First-principles data

Calculations on ordered Mg2SeI0.5Br1.5 [Cm, no. 8] with rVV10 yield a bulk elastic modulus of 28 GPa. With GGA-PBEsol, we obtain for Ba4GeBr4 [C2/m] a bulk elastic modulus of 16 GPa. With HSE, we obtain for BeZn2Se3 [P3m1, no. 156] a bulk elastic modulus of 67 GPa. With MACE-MPA-0 (machine-learned potential), we obtain for NiRu7Si12 [C222] a bulk elastic modulus of 212 GPa.